First-principles data

crystal; symmetry; case; functional; remark; Eb of the most stable configuration found (Eb > 0 for attraction) [eV]
Cu; Fm-3m; pair of Al atoms, each substituting for Cu,, 108-atom host supercell; RPBE on rescaled r2SCAN geometries; "the same calculation in r2SCAN missed its lab check on indium's pairs in Cu and Ag; may not be converged with the k-mesh"; 0.013